{"formula": "KSnP", "sg": "P3m1", "xc": "PBEsol", "remark": "doubtful", "mean electron effective mass [m_e]": 0.13}
{"formula": "FeS (iron(II) sulfide)", "sg": "P4/nmm", "case": "-1% uniaxial strain along [100]", "xc": "HISS", "density of states within about 0.2 eV of the Fermi level [states/eV per atom]": 0.302, "mean Fermi velocity [10⁵ m/s]": 4.792}
{"formula": "Au1 Cu1 Ge2 Sc2", "sg": "P3m1", "xc": "PBEsol", "remark": "without LO-TO splitting", "highest zone-center phonon frequency [cm-1]": 272}
{"formula": "In1 O1 Sr3", "sg": "Pm-3m", "xc": "HSE06", "density of states within about 0.2 eV of the Fermi level [states/eV per atom]": 0.675}
{"formula": "ZrAg5", "sg": "Cmmm", "case": "on the lattice of ZrPd5", "xc": "PBEsol", "density of states within about 0.2 eV of the Fermi level [states/eV per atom]": 0.677}
{"formula": "Br3 Cs1 K2", "sg": "Immm", "case": "at 2 GPa", "xc": "r2SCAN", "lattice constant a [Å]": 4.609, "lattice constant b [Å]": 6.688, "lattice constant c [Å]": 14.17, "density [g/cm³]": 3.429, "mean distance to the nearest neighbour [Å]": 3.211, "shortest distance from Br to its first shell of neighbours [Å]": 3.165}
{"formula": "Al1 Au2 Ba1 Ga1", "sg": "I-4m2", "xc": "PBEsol", "resistivity times mean free path, ρλ (in the basal plane) [10⁻¹⁶ Ω m²]": 9.440, "resistivity times mean free path, ρλ (along c) [10⁻¹⁶ Ω m²]": 24.00, "Poisson's ratio (Hill average)": 0.361, "longitudinal speed of sound in a polycrystal [km/s]": 3.261, "transverse speed of sound in a polycrystal [km/s]": 1.519, "elastic Debye temperature [K]": 180.8}
{"formula": "S3 Se3 Sn2 V1", "sg": "P3m1", "case": "at 1 GPa", "xc": "r²SCAN+rVV10", "remark": "without LO-TO splitting", "highest zone-center phonon frequency [cm-1]": 353}